DFT results

- La2Co15Cu2 (space group R-3m): r2SCAN meta-GGA n(La 5d) per atom summed over filled states 2.6, DOS-weighted average of E − EF over occupied La 5d states -2.82 eV, n(La 4f) per atom summed over filled states 0.2, DOS-weighted average of E − EF over occupied La 4f states -1.94 eV, n(Co 3d) per atom summed over filled states 7.7, DOS-weighted average of E − EF over occupied Co 3d states -2.78 eV
- La5ZnSe4 (space group I4/mmm): r²SCAN+rVV10 n(La 5d) per atom summed over filled states 2.2, DOS-weighted average of E − EF over occupied La 5d states -2.63 eV, n(La 4f) per atom summed over filled states 0.2, DOS-weighted average of E − EF over occupied La 4f states -2.26 eV, n(Zn 3d) per atom summed over filled states 9.9, DOS-weighted average of E − EF over occupied Zn 3d states -7.24 eV